Within DFT (r2SCAN), a (010)-oriented surface of monoclinic AlAs2Ga3N2 (Cm) (t_film = 3.5 Å) is found to have an electron affinity of 3.05 eV. A (100)-oriented surface of orthorhombic Au3O2Rb5 (Pbam) (t_film = 14.6 Å) was studied in HISS, where its electron affinity equals 1.71 eV. A two-dimensional (2D) nanosheet of Hf2Se8TiZr was studied in hybrid DFT (HSE06), where its electron affinity equals 5.03 eV. Within DFT (r2SCAN), a (100)-oriented surface of orthorhombic perovskite lanthanum vanadite (t_film = 11.0 Å) (remark: not the ground state) is found to have an electron affinity of 3.21 eV. Within DFT (r2SCAN), a (11-20)-oriented surface of rhombohedral AlCdSSb (R3m) (t_film = 4.3 Å) is found to have an electron affinity of 3.19 eV. A (010)-oriented surface of monoclinic BiOsSe (P21/c) (t_film = 12.8 Å) was studied in DFT (r2SCAN), where its electron affinity equals 4.42 eV. Within hybrid DFT (HSE06), a (100)-oriented surface of triclinic copper niobate (P-1) (t_film = 3.6 Å) (remark: not the ground state) is found to have an electron affinity of 4.26 eV. Within DFT-PBEsol, a (11-20)-oriented surface of trigonal MgP2Zn2 (P-3m1) (t_film = 9.8 Å) is found to have an electron affinity of 4.04 eV. A (11-20)-oriented surface of rhombohedral AcNaTe2 (R-3m) (t_film = 7.1 Å) was studied in DFT (r2SCAN), where its electron affinity equals 2.77 eV. A (110)-oriented surface of cubic cesium tetrahydroborate (F-43m) (t_film = 12.8 Å) was studied in HISS, where its electron affinity equals 0.84 eV. A (001)-oriented surface of orthorhombic ordered RbCl0.2I0.8 (Immm) (t_film = 12.7 Å) was studied in DFT-PBEsol, where its electron affinity equals 1.67 eV. A (10-10)-oriented surface of trigonal Pb5S4Se2Sn (P-3m1) (t_film = 3.6 Å) was studied in DFT (r2SCAN), where its electron affinity equals 3.67 eV. A two-dimensional (2D) nanosheet of orthorhombic germanium(II) oxide (Pmn21) (4-layer-thick film) was studied in HISS, where its electron affinity equals 3.29 eV. The (100) surface of Mg2Cd3S3Se2 (Imm2) (6.2 Å film) was studied in DFT (r2SCAN), where its electron affinity equals 3.70 eV. A (100)-oriented surface of tetragonal strontium lanthanum gallate (I4mm) (t_film = 3.8 Å) was studied in hybrid DFT (HSE06), where its electron affinity equals 1.35 eV. A two-dimensional (2D) nanosheet of monoclinic ordered HfS1.75Se0.25 (Cm) (2-layer-thick film) was studied in rev-vdW-DF2 (remark: doubtful), where its electron affinity equals 5.27 eV. Within DFT (r2SCAN), a (100)-oriented surface of tetragonal BaN2Zr (P4/nmm) (t_film = 8.3 Å) is found to have an electron affinity of 1.04 eV. Within HSE12s, a two-dimensional (2D) nanosheet of γ′-gallium(II) selenide (R-3m) (3-layer-thick film) is found to have an electron affinity of 3.65 eV. In experiments on GaSe (phase not stated), the electron affinity is 3.35 eV. Within hybrid DFT (HSE06), a (100)-oriented surface of tetragonal Br2Cl4Cs2Te (I4/mmm) (t_film = 15.1 Å) is found to have an electron affinity of 3.54 eV. Within r2SCAN+D3(BJ), the (0001) surface of SnGe (P63/mmc) (21.2 Å film, hydrogen-capped) is found to have an electron affinity of 4.37 eV. A (100)-oriented surface of monoclinic BaCoCuF6 (C2) (t_film = 5.6 Å) was studied in HISS, where its electron affinity equals 3.73 eV. The (101) surface of Zr2BiO2 (I4/mmm) (7.1 Å film) was studied in DFT-PBEsol, where its electron affinity equals 2.43 eV. Within DFT (r2SCAN), a (11-20)-oriented surface of hexagonal BaBiLi (P63/mmc) (t_film = 12.4 Å) is found to have an electron affinity of 2.67 eV. Within DFT (r2SCAN), a two-dimensional (2D) nanosheet of ordered GaSe0.5S0.5 is found to have an electron affinity of 3.55 eV.